Calculated properties

## Hf2Ni3PdAl2 [P-4m2]
DFT-r2SCAN results
PDOS(EF) of hafnium 5d orbitals per eV per atom of Hf: 0.77
PDOS(EF) of nickel 3d orbitals per eV per atom of Ni: 0.72
PDOS(EF) of palladium 4d orbitals per eV per atom of Pd: 0.31
PDOS(EF) of aluminum 3p orbitals per eV per atom of Al: 0.38

## NaGaCl4 [P2_12_12_1]
r²SCAN+rVV10 shifted to the HSE06 gap results
threshold energy for direct absorption of 1 per micrometer: 5.92 eV
theoretical offset of the absorption onset above the band gap: 0.03 eV
threshold energy for direct absorption of 10 per micrometer: 6.49 eV
α_dir(589 nm): 0.00 per μm
limiting efficiency of a 0.5-micrometre-thick solar cell based on the direct absorption spectrum: 0.0 %